compound  space group  case  method  remark  result  experiment
1T-IrTe$_2$  -  -  r2SCAN+rVV10  -  DOS within ~0.2 eV of E$_F$ 0.561 states/eV per atom; Fermi-surface average of v$_F$ 5.949 10⁵ m/s  -
bcc Rb  -  -  rev-vdW-DF2  -  DOS within ~0.2 eV of E$_F$ 0.878 states/eV per atom; Fermi-surface average of v$_F$ 7.427 10⁵ m/s; isotropic shear modulus μ (Hill approximation) 0.98 GPa; Hill-averaged Young's modulus 2.76 GPa; elastic modulus C$_{11}$ 4.98 GPa; elastic modulus C$_{12}$ 4.45 GPa  shear modulus 0.91 GPa (bcc), Young's modulus 2.35 GPa (bcc, 298 K), C11 2.96 GPa (bcc), C12 2.5 GPa (bcc, 298 K)
BaSrMo2O6  P4/mmm  +2% biaxial strain in the (110) plane  DFT (PBEsol)  -  DOS within ~0.2 eV of E$_F$ 0.366 states/eV per atom; mean in-plane stress σ$_∥$ (positive = tensile) 6.507 GPa  -
tetragonal TaCuCo$_2$ intermetallic  P4/mmm, #123  -  DFT (r2SCAN)  -  DOS within ~0.2 eV of E$_F$ 0.163 states/eV per atom; Fermi-surface average of v$_F$ 4.420 10⁵ m/s  -
L10 MnGa  P4/mmm  at 6 GPa  DFT (PBE)  -  DOS within ~0.2 eV of E$_F$ 0.454 states/eV per atom; Fermi-surface average of v$_F$ 5.344 10⁵ m/s; spin polarisation in the vicinity of the Fermi level -25.71 %; largest on-site spin moment 2.404 Bohr magnetons  -
InCuNiSn  Pmm2  -  DFT (PBEsol)  -  DOS within ~0.2 eV of E$_F$ 0.344 states/eV per atom  -
PtWS$_2$Se$_2$  -  two-dimensional (2D) nanosheet  DFT (PBEsol)  -  DOS within ~0.2 eV of E$_F$ 0.493 states/eV per atom  -
SnIn$_2$Te$_4$ (tin indium telluride)  -  two-dimensional (2D) nanosheet  DFT (r2SCAN)  -  DOS within ~0.2 eV of E$_F$ 0.214 states/eV per atom  -
IrAl  Pm-3m  on the lattice of CoAl  DFT (PBE)  -  DOS within ~0.2 eV of E$_F$ 0.174 states/eV per atom; Fermi-surface average of v$_F$ 5.755 10⁵ m/s; directionally averaged bare plasma frequency 4.446 eV; mean ρ$_0$ × λ over crystal directions 23.36 10⁻¹⁶ Ω m²  -
Hf2MoCN2  P3m1  on the lattice of Ti2MoCN2  DFT (PBE)  -  DOS within ~0.2 eV of E$_F$ 0.304 states/eV per atom  -
monoclinic InAl$_5$ intermetallic  C2/m, #12  -  PBE+D3(BJ)+SOC  -  DOS within ~0.2 eV of E$_F$ 0.413 states/eV per atom  -
Bi-IV  Cmce  +1.6% biaxial strain in the (001) plane  DFT (PBE)  -  DOS within ~0.2 eV of E$_F$ 0.512 states/eV per atom  -
heazlewoodite (Ni$_3$S$_2$)  -  +3% biaxial strain in the (0001) plane, other dimensions held  rev-vdW-DF2  -  DOS within ~0.2 eV of E$_F$ 0.450 states/eV per atom; ΔE vs. the undeformed cell 21.96 meV per atom; mean in-plane stress σ$_∥$ (positive = tensile) 8.387 GPa  -
rhombohedral Cr$_2$Se$_3$  -  -  DFT (PBE)  doubtful  DOS within ~0.2 eV of E$_F$ 0.153 states/eV per atom; spin polarisation in the vicinity of the Fermi level 98.97 %  -
CaCu5-type LaCu5  P6/mmm  -  TPSS  -  DOS within ~0.2 eV of E$_F$ 0.662 states/eV per atom  -
orthorhombic FeMnB (iron manganese boride)  Fmmm, #69  -  DFT (PBE)  -  DOS within ~0.2 eV of E$_F$ 0.955 states/eV per atom; spin polarisation in the vicinity of the Fermi level 13.55 %; largest on-site spin moment 1.863 Bohr magnetons  -